Within r²SCAN, Ag2Zn5 (R-3m, rhombohedral) is found to have a width of the photon-energy range with hyperbolic dispersion of 0.00 eV and a mean imaginary dielectric constant ε₂ due to interband transitions at wavelengths of 800 to 2500 nm of 28.

Within r²SCAN+U, CsZnMoF6 (Imma, orthorhombic) is found to have a magnetic moment at the Mo site of 1.73 μB.